Calculated properties

Task: estimate the DFT-HSE06 result for the (100) facet of Ge₃Si₂C (space group I4̄m2) (7.4 Å film with H-terminated surfaces).
Answer: theoretical band gap 1.1 eV

Task: estimate the rVV10 result for P substituting for Se (site 3 of 8) in Zr2SnPtSe8 (space group P3m1) (1 in 32).
Answer: substitution energy 1.5 eV

Task: estimate the DFT-HSE06 result for Cl incorporated on the C sublattice in rock salt TiC (1 out of 27).
Answer: density of states within about 0.4 eV of the Fermi level 0.142 states/eV per atom

Task: estimate the DFT-HSE06 result for YbHg₃ (space group P6₃/mmc).
Answer: density of states within about 0.2 eV of the Fermi level 0.390 states/eV per atom

Q: What does DFT-HSE06 give for Al incorporated on the Ga sublattice in Zr₂PdGa (space group P4/mmm) (doped with 25% aluminum)?
A: The density of states within about 0.4 eV of the Fermi level is 0.614 states/eV per atom.

Q: What does r2SCAN+rVV10 give for a neutral Cd vacancy (site 2 of 8) in Cd8Se5Te3 (space group P3m1) (48-atom cell, from the pure elements) (remark: doubtful: it includes the strain energy of another functional's geometry)?
A: The formation energy is 2.6 eV.

Q: What does r2SCAN+rVV10 give for a neutral Mn vacancy in MnCoB2 (space group Pmc21) (32-atom cell, from the pure elements) (remark: doubtful: it includes the strain energy of another functional's geometry)?
A: The formation energy is 2.4 eV.

Q: What does SevenNet-l3i5 (machine-learned potential) give for the (100) facet of YGe (space group Pnma) (film 11.8 angstroms in thickness)?
A: The surface energy is 1.1 J/m².

Q: What does DFT-PBEsol give for La₉Ga₄ (space group I4/m)?
A: The volume is 29 Å³ per atom.

Q: What does DFT (LDA) give for a sheet of CaPS₃ (space group C2/m) (1 layer thick)?
A: The theoretical band gap is 2.4 eV.

Q: What does DFT-PBEsol give for the (001) facet of TaW₂ (space group C2/m) (film 12.1 angstroms in thickness)?
A: The work function is 3.9 eV.

Q: What does DFT-PBEsol give for DyMn₂Ge₂ (space group I4/mmm)?
A: The theoretical band gap is 0.0 eV.

Q: What does optPBE-vdW give for the (001) facet of Ti₂AlO₅ (space group Cmcm) (film 9.7 angstroms in thickness) (remark: doubtful: it includes the strain energy of another functional's geometry)?
A: The surface energy is 1.6 J/m².

Task: estimate the WC result for Rh incorporated on the Ga sublattice in TlSe-type InGaTe₂ (1 out of 8) (remark: doubtful: it includes the strain energy of another functional's geometry).
Answer: substitution energy 1.8 eV

Task: estimate the DFT-HSE06 result for La incorporated on the Ba sublattice in Ba₂PbB₆O₁₂ (space group R3̄) (1 out of 4) (remark: doubtful: it includes the strain energy of another functional's geometry).
Answer: substitution energy 0.7 eV

Task: estimate the DFT-PBEsol result for Hf₂CrIr (space group P4/mmm).
Answer: elastic constant C13 136.7 GPa, elastic constant C33 308.1 GPa, elastic constant C44 85.57 GPa, largest spin moment on one atom 1.012 μB, Poisson's ratio (Hill average) 0.336 and longitudinal speed of sound in a polycrystal 4.254 km/s

Task: estimate the HISS+SOC result for a sheet of W₂Mo₃S₉Se (space group Cm) (1 layer thick) (remark: doubtful).
Answer: ionization energy 6.1 eV

Q: What does DFT (LDA) give for Tl₂ReBr₆ (space group C2/m) (remark: not the ground state)?
A: The magnetic moment is 0.3 μB per atom.

Task: estimate the EAM (force field) result for FeCo₄Ni₈ (space group C2/m).
Answer: volume 11 Å³ per atom

Q: What does DFT-HSE06 give for the (010) facet of Zr₂CrN₃ (space group Immm) (film 6.7 angstroms in thickness)?
A: The theoretical band gap is 0.0 eV.

Task: estimate the TM result for HfTiZnGa (space group I4̄m2).
Answer: density of states within about 0.2 eV of the Fermi level 0.794 states/eV per atom and mean Fermi velocity 3.244 10⁵ m/s

Task: estimate the DFT-PBEsol result for the (001) surface of AuAlS2 (space group C2/c) (5.8 Å film).
Answer: electron affinity 3.9 eV

Task: estimate the DFT-PBEsol result for TiAl₃Cu (space group Cm).
Answer: mean distance from Cu to its 12 nearest neighbours 2.763 Å and mean distance from Al to its 12 nearest neighbours 2.764 Å

Q: What does DFT-r2SCAN give for the (110) facet of TiIr₂In (space group P4/mmm) (film 10.5 angstroms in thickness)?
A: The density of states within about 0.2 eV of the Fermi level is 0.558 states/eV per atom.